Crystal, Symmetry, Case, Theory, Remark, Result
Au2CuBi, P4/mmm, -, MS0, -, heat of formation 0.06 eV atom⁻¹
C9H9ClO3, P21, at a pressure of 0.5 GPa, HSE06+D3(BJ), doubtful, me* 6.42 mₑ
SrCuFe2F8, Cmmm, -, r2SCAN meta-GGA, -, V/N 13.6 Å^3/atom
Ti2Mn2Ir2GaSi, C222, magnetic moments in a 120° spiral, DFT (PBEsol), -, density of states within about 0.4 eV of the Fermi energy 0.830 states/eV per atom; largest local spin magnetic moment μ_spin 0.000 μB; energy relative to the solution from a ferromagnetic initial guess 7.326 meV per Mn atom
La2Pd5PtSi, Cm, -, OFR2, -, density of states within about 0.2 eV of the Fermi energy 0.382 states/eV per atom
Zn3InAlSe6, R3, -1.5% (0001) biaxial strain, HSE06 hybrid DFT, -, V/N 24.5 Å^3/atom
Ba3BiAs4, Immm, +2.25% uniaxial strain along [001], optB88-vdW, -, strain energy 2.388 meV atom⁻¹; uniaxial stress (tension positive) 1.005 GPa
Ag2AlTlS4, I-4, -, OFR2, doubtful, harmonic mean of the directional hole effective masses 0.512 mₑ
RaBi2O6, P-31m, -, PET-MAD-S 1.6 (machine-learned potential), -, shear modulus (VRH average) 38.03 GPa; Hill-averaged Young's modulus 96.40 GPa; elastic modulus C11 158.0 GPa; elastic modulus C12 74.84 GPa; elastic modulus C13 36.01 GPa; elastic modulus C33 74.76 GPa
Cd3ZnS3Te, P3m1, at a pressure of 2 GPa, r2SCAN meta-GGA, -, V/N 25.3 Å^3/atom
Ba2Ir2Al7Ga, P2/m, -, r2SCAN meta-GGA, -, mean Ga-site bond distance (CN = 2) 2.386 Å
BaCuSn3, I4mm, keeping the BaPdSn3 lattice, MS1, -, density of states within about 0.2 eV of the Fermi energy 0.261 states/eV per atom
LiCN, Pnma, under +1.2% shear between [001] and [010], TM, doubtful, harmonic mean of the directional hole effective masses 5.245 mₑ
CaCoSb2, P4/nmm, -, SevenNet-0 (machine-learned potential), -, heat of formation -0.46 eV atom⁻¹
MnCrB4, P6/mmm, -, DFT (PBEsol), -, density of states within about 0.4 eV of the Fermi energy 0.560 states/eV per atom; spin polarization P close to the Fermi level 28.81 %; largest local spin magnetic moment μ_spin 1.702 μB
LaMnAl6, P4/mmm, "collinear AFM, moments changing sign from one (001) plane to the next", r²SCAN+rVV10, -, density of states within about 0.4 eV of the Fermi energy 0.350 states/eV per atom; largest local spin magnetic moment μ_spin 3.046 μB
AcMnTeO6, P-31m, -, r2SCAN meta-GGA, not the ground state, largest local spin magnetic moment μ_spin 2.929 μB; energy per atom referenced to the P312 atomic arrangement 177.4 meV atom⁻¹
NbVN2, Pmm2, "under uniaxial strain of +1.5% in the [010] direction, other dimensions fixed", r2SCAN meta-GGA, -, density of states within about 0.2 eV of the Fermi energy 0.110 states/eV per atom; strain energy 3.908 meV atom⁻¹; uniaxial stress (tension positive) 8.836 GPa
CaEuFe4Si4, Cmmm, -3% (010) biaxial strain, AM05+U, -, density of states within about 0.2 eV of the Fermi energy 0.923 states/eV per atom; spin polarization P close to the Fermi level -41.69 %; largest local spin magnetic moment μ_spin 6.641 μB
MgHg3S4, R3m, +0.8% (0001) biaxial strain, BLYP+D3(BJ), -, strain energy 0.864 meV atom⁻¹; mean in-plane stress σ∥ (positive = tensile) 0.665 GPa
Ti2GaC, R3m, "under uniaxial strain of +2% in the [1-100] direction, other dimensions fixed", DFT-LDA, -, density of states within about 0.2 eV of the Fermi energy 0.341 states/eV per atom; average band velocity magnitude at EF 4.266 10⁵ m/s
Pt2ZnGa2, P-3m1, -, PET-OMat-S (machine-learned potential), -, bulk modulus 130 GPa
NpCo2, Fd-3m, -, PBEsol+SOC, -, density of states within about 0.2 eV of the Fermi energy 2.388 states/eV per atom
HfTa2TiO8, P2/m, at a pressure of 7.5 GPa, HSE06 hybrid DFT, -, computed band gap 0.00 eV